## gas-phase reaction [GaCl2(SH)]2 → 2 GaCl2(SH)
a collision-limit estimate on ωB97M(2)//PBE0-D3(BJ) results
remark: not checked against measurements
log10 k∞ (s⁻¹), upper bound, 200 °C: 6.6
log10 k∞ (s⁻¹), upper bound, 300 °C: 9.0
log10 k∞ (s⁻¹), upper bound, 400 °C: 10.6